crystal & space group & system & functional & remark & result \\
\hline
YAgTe$_2$ & P2/m & - & DFT-r2SCAN & - & atomic volume 31.6 Å³/atom \\
TiRuCoGa & F-43m & - & DFT-PBEsol & - & atomic volume 12.8 Å³/atom \\
Ti2CSi & Imm2 & - & DFT-r2SCAN & doubtful: the cells may differ in a second way, such as a distortion that only some of them made, so their differences needn't come from the stated change & electrical resistivity at 300 K 90.9 μΩ·cm \\
PbPtS$_3$Se & C2/m & - & BLYP & doubtful: the gap is so narrow that the bands may be crossed or inverted & computed minimum direct energy gap 0.056 eV \\
Zr$_2$SiGeO$_8$ & I-4m2 & - & DFT-r2SCAN & - & highest zone-center phonon frequency of the computed cell 976.1 1/cm; alloy formation enthalpy from the I41/amd parent compounds ZrSiO$_4$ and ZrGeO$_4$ 6.480 meV/atom \\
PtPd$_2$In$_3$ & P4/mmm & - & HSEsol+SOC & - & atomic volume 17.0 Å³/atom \\
oxide argyrodite Li$_6$PO$_5$Br & - & - & DFT-PBEsol & - & formation energy from the elements -2.21 eV atom⁻¹ \\
LuMoO$_4$I & C2/m & - & DFT-PBEsol & doubtful & directionally averaged hole effective mass (harmonic mean) 0.733 m_0 \\
Lu$_2$PtO$_2$ & I4/mmm & in the unit cell of La$_2$PtO$_2$ & TASK & - & mean density of states in a window of roughly ±0.2 eV centred on E$_F$ 0.023 states/eV per atom \\
Mn2CoAl & F-43m & +3% biaxial strain in the (110) plane & DFT-PBEsol & doubtful & minimum optical phonon frequency ω$_{min}$ at the Γ point (imaginary modes negative) 227.8 1/cm \\
YInS$_2$ & R-3m & - & PET-OMAD-S (machine-learned potential) & - & atomic volume 24.6 Å³/atom \\
B$_2$NP & P-4m2 & biaxial ε$_∥$ = +1.2%, (110) plane & HSEsol & - & computed energy gap 1.97 eV \\